First-principles data

[r²SCAN with semicore states] amorphous InGaZnO4 of low density (5.53 g/cm³), O atom (bonded to 2 Ga and 1 Zn at 1.78 to 2.01 Å), defect-free, quenched sample 5 (remark: such values missed their lab check; a learned potential made the glass): electric quadrupole coupling constant C_Q of the O-17 nucleus = 5.60 MHz